DFT results

## SiGeO4 [P63mc, hexagonal]
DFT (PBEsol) results
remark: doubtful: the cell and its end members may not have kept one structure
mixing energy relative to SiO2 and GeO2 in the P63/mmc structure: 3.815 meV atom⁻¹